We ran HISS on the (11-20) surface of YCo2Zn [R3m] (4.0 Å film) (remark: doubtful: it includes the strain energy of another functional's geometry) and found that its surface energy is 1.4 J/m². When a N atom occupying a S lattice site (next to 1 Ge) in melilite-type Sr2ZnGe2OS6 (1 in 12) is calculated with DFT (r2SCAN), the net spin moment of the cell is 0.999 μB and the largest spin moment on one atom is 0.560 μB. We ran hybrid DFT (HSE06) on a Pd7SnP2(110) slab [Fmmm] (4.0 Å film) and found that its theoretical band gap is 0.0 eV. We ran SCAN+rVV10 on a scheelite-type NdAsO4(001) slab (5.7 Å film) (remark: doubtful: it includes the strain energy of another functional's geometry) and found that its surface energy is 1.0 J/m². When a Rb2TeAt6(101) slab [I4/m] (13.5 Å film) is calculated with DFT (r2SCAN), the surface energy is 0.1 J/m². When the (110) surface of LiNbIrAl [F-43m] (4.3 Å film) is calculated with vdW-DF3-opt2 (remark: doubtful: it includes the strain energy of another functional's geometry), the surface energy is 2.3 J/m². We ran rev-vdW-DF2 on an isolated sheet of FeCoPBr [Pmm2] (3 layers) (remark: doubtful) and found that its work function is 3.6 eV. When a MgSc2Ni(110) slab [P4/mmm] (4.5 Å film) is calculated with HSE12s (remark: doubtful: it includes the strain energy of another functional's geometry), the surface energy is 1.1 J/m². We ran DFT (PBEsol) on an ordered Cs0.5Li0.5I(001) slab [P4/nmm] (10.5 Å film) and found that its surface energy is 0.1 J/m². We ran SOGGA on a neutral Ti-on-Zr antisite in ordered Zr0.4Ti0.6C [R-3m] (40-atom cell) and found that its density of states within about 0.4 eV of the Fermi level is 0.174 states/eV per atom. When the (110) surface of Mg3HfPd4 [P4/mmm] (11.5 Å film) is calculated with PET-OMat-S (machine-learned potential), the surface energy is 1.1 J/m². When the (010) surface of CoCu5Al4 [C2/m] (7.9 Å film) is calculated with BEEF-vdW (remark: doubtful), the spin polarisation near the Fermi level is -16.06 %. When a Co3Ni2Si5(110) slab [P4/mmm] (7.9 Å film) is calculated with DFT (PBEsol), the work function is 4.8 eV. We ran DFT (r2SCAN) on the (110) surface of Y4CN [Imma] (5.0 Å film) and found that its mean distance to the nearest neighbour is 2.323 Å, its distance between the film's outermost nuclei is 2.551 Å and its shortest distance between two atoms is 2.274 Å. When Ir7Rh3 [C2/m] is calculated with DFT (PBEsol), the density of states within about 0.2 eV of the Fermi level is 1.004 states/eV per atom, the shear modulus (Hill average) is 221.8 GPa, the Young's modulus (Hill average) is 552.6 GPa, the Poisson's ratio (Hill average) is 0.245, the longitudinal speed of sound in a polycrystal is 5.763 km/s and the transverse speed of sound in a polycrystal is 3.347 km/s. When a C atom occupying a N lattice site (next to 3 Hf and 3 Sc) in Sc2HfN3 [P-3m1] (1 in 12) is calculated with DFT (LDA), the density of states within about 0.4 eV of the Fermi level is 0.161 states/eV per atom. When a VMo4Si3(101) slab [I4/mcm] (10.7 Å film) is calculated with DFT (LDA), the density of states within about 0.2 eV of the Fermi level is 0.841 states/eV per atom. We ran SevenNet-0 (machine-learned potential) on La2YCu3O6 [C2/m] and found that its bulk modulus is 102 GPa. When a neutral Fe-on-Ni antisite in FeNi2 [P-3m1] (27-atom cell, Fe-rich) is calculated with DFT (r2SCAN), the formation energy is -0.1 eV. When MnIr8 [I4/mmm] is calculated with DFT (PBEsol), the density of states within about 0.4 eV of the Fermi level is 0.872 states/eV per atom, the spin polarisation near the Fermi level is 5.32 % and the largest spin moment on one atom is 2.046 μB. We ran DFT (PBEsol) on Ca2Mg2Ag5Au3In4 [Cm] and found that its mean distance from Au to its 11 nearest neighbours is 3.032 Å and its mean distance from Ag to its 11 nearest neighbours is 3.045 Å. We ran hybrid DFT (HSE06) on a Ti5Ta(10-10) slab [P-62m] (4.3 Å film) (remark: doubtful: it includes the strain energy of another functional's geometry) and found that its surface energy is 2.0 J/m². We ran OFR2 on Ga substituting for Sn (site 2 of 2) in CaLaRu2Sn2 [P4mm] (1 in 8) and found that its density of states within about 0.4 eV of the Fermi level is 0.536 states/eV per atom. When HfFeB4 [Cmmm] is calculated with DFT (PBEsol), the lowest optical phonon at the zone centre (negative if imaginary) is 122.6 cm⁻¹. We ran DFT (r2SCAN) on the (100) surface of EuRhSi3 [I4mm] (8.3 Å film) and found that its work function is 4.0 eV. When NbIrPb [F-43m] is calculated with hybrid DFT (HSE06), the bulk modulus is 182 GPa. We ran PET-OMat-S (machine-learned potential) on IrAuSn4 [P4/mmm] and found that its formation energy is -0.2 eV per atom. When a Zr atom occupying a Pd lattice site (site 2 of 3) in PdSe [P4_2/m] (1 in 16) is calculated with MACE-MPA-0 (machine-learned potential), the substitution energy is -1.7 eV. When a BaMgBiH(100) slab [P4/nmm] (4.7 Å film) is calculated with HISS, the electron affinity is 1.7 eV. When a Ta atom occupying a vanadium lattice site (13-fold site) in V3Pd2 [I4/mmm] (1 in 15) is calculated with DFT (PBEsol), the density of states within about 0.4 eV of the Fermi level is 0.885 states/eV per atom. We ran HSE12+SOC on a La3Al3Si(010) slab [Imm2] (6.6 Å film) and found that its work function is 3.3 eV. When a neutral P vacancy (next to 2 Al and 2 In) in In2Al3P5 [I-4m2] (30-atom cell, from the pure elements) is calculated with AM05 (remark: doubtful: it includes the strain energy of another functional's geometry), the formation energy is 3.3 eV.